Simulation summary

Q: What does DFT (LDA) give for ordered PbS$_{0.5}$Se$_{0.25}$Te$_{0.25}$ (space group No. 156)?
A: The calculated E$_g$ is 0.76 eV.